Calculated properties

Pm-3m ScPd3(100) on Fm-3m CaS(100), fit 2 | r2SCAN+rVV10 with HSE06 band edges (remark: this method failed a lab check: a barrier's change between two metals on one substrate) | electron barrier height: 1.22 eV | hole barrier height: 2.17 eV
BaSn0.75Ge0.25O3/SrZrO3 on SrZrO3(001) | a dielectric-dependent hybrid + SOC | valence band offset of BaSn0.75Ge0.25O3 with respect to SrZrO3: 0.225 eV | calculated band gap of BaSn0.75Ge0.25O3: 2.37 eV | calculated band gap of SrZrO3: 5.93 eV
Cd6OS5 in P-4m2 | r2SCAN+rVV10 | enthalpy of formation: -0.83 eV atom⁻¹
WSe2(0001) deposited on trigonal La2O3(0001), coincidence cell 2 | r2SCAN+rVV10 with HSE06 band edges | valence band offset of WSe2 with respect to La2O3: 1.04 eV | conduction band offset of WSe2 with respect to La2O3: -2.82 eV
PbTiO3/CaSnO3 heterojunction on a (001) GdScO3 substrate | a dielectric-dependent hybrid + SOC | valence band offset of PbTiO3 with respect to CaSnO3: 1.86 eV | calculated band gap of PbTiO3: 2.43 eV | calculated band gap of CaSnO3: 4.93 eV
InAs/AlSb0.5625As0.4375 heterojunction on a (001) InP substrate | HSE06 + SOC | conduction band offset of AlSb0.5625As0.4375 with respect to InAs: 1.08 eV | valence band offset of InAs with respect to AlSb0.5625As0.4375: 0.0826 eV | calculated band gap of InAs: 0.319 eV | calculated band gap of AlSb0.5625As0.4375: 1.48 eV
LaSb5O12(10-14) covered by ScF3(110) | r2SCAN+rVV10 | interfacial work of separation: 0.860 J/m² | shortest nearest-neighbour distance across the interface: 2.01 Å | interface dipole: 1.56 eV
PbBrF(001) deposited on ZnGa2O4(100) | r2SCAN+rVV10 with HSE06 band edges | valence band offset of PbBrF with respect to ZnGa2O4: 1.22 eV | conduction band offset of PbBrF with respect to ZnGa2O4: 0.0615 eV
ZrSe3/SnS2 vdW heterojunction | r2SCAN+rVV10 | binding energy per unit area: 14.1 meV/Å² | vertical distance between the layers: 3.47 Å | interface dipole: -0.0654 eV
tetragonal PbTiO3(100) covered by Y2Si2O7(110) | r2SCAN+rVV10 | interfacial work of separation: 1.50 J/m² | shortest nearest-neighbour distance across the interface: 1.98 Å | interface dipole: 0.266 eV
La2SiO5(100) covered by YF3(101) | r2SCAN+rVV10 | interfacial work of separation: 1.14 J/m² | shortest nearest-neighbour distance across the interface: 2.23 Å | interface dipole: 1.65 eV
CdSe(10-10)–IrGe interface | r2SCAN with HSE06 band edges (remark: this method failed a lab check: a barrier's change between two contacts on one III–V crystal; this method failed a lab check: a barrier's change between two nitrides or other such compounds on Si or Ge) | electron barrier height: 0.157 eV | hole barrier height: 1.26 eV
Rb2Se(110) covered by hexagonal GaN(11-20) | r2SCAN+rVV10 | interfacial work of separation: 0.711 J/m² | shortest nearest-neighbour distance across the interface: 2.46 Å | interface dipole: 1.60 eV
Cmcm YSi(111) on P42/mnm ZnF2(110) | r2SCAN+rVV10 with HSE06 band edges (remark: this method failed a lab check: a barrier's change between two metals on one substrate) | electron barrier height: 0.306 eV | hole barrier height: 5.85 eV
4H SiC(10-10) covered by W5Si3(100) | r2SCAN+rVV10 (remark: this method failed a lab check: work of separation) | interfacial work of separation: 2.59 J/m²
Na3OCl(100) covered by MgO(100) | r2SCAN+rVV10 | interfacial work of separation: 0.501 J/m² | shortest nearest-neighbour distance across the interface: 2.14 Å | interface dipole: 0.665 eV
Ge(100) covered by MgSiN2(100) | r2SCAN+rVV10 | interfacial work of separation: 1.63 J/m² | shortest nearest-neighbour distance across the interface: 1.89 Å | interface dipole: -0.314 eV
TiNi9Ge2 in P4/mmm, No. 123 | the RPA on formation and cohesion (on r2SCAN's orbitals) (remark: from hcp Ti) | RPA-calculated E_form: -0.31 eV atom⁻¹
Ru(10-10) contact on BaZrO3(100) | r2SCAN+rVV10 with HSE06 band edges (remark: this method failed a lab check: a barrier's change between two metals on one substrate) | electron barrier height: 1.99 eV | hole barrier height: 2.69 eV
AlN(10-10) covered by TiB2(0001), coincidence cell 3 | r2SCAN+rVV10 (remark: this method failed a lab check: work of separation) | interfacial work of separation: 3.12 J/m²
InZr2SbTe2 in P-4m2, No. 115 | r²SCAN | enthalpy of formation: -0.81 eV atom⁻¹
Si(110)–BaGe6 interface | r²SCAN | specific interfacial energy: 0.407 J/m²
β-Al0.25Ga1.75O3/β-Al0.75In0.25GaO3 on β-Al0.75In0.25GaO3(001) | a dielectric-dependent hybrid + SOC (remark: this method failed a lab check: barrier for holes) | valence band offset of β-Al0.25Ga1.75O3 with respect to β-Al0.75In0.25GaO3: 0.0115 eV
Cr7C3 in P63mc | r²SCAN | total magnetic moment per atom: 0.06 μB/atom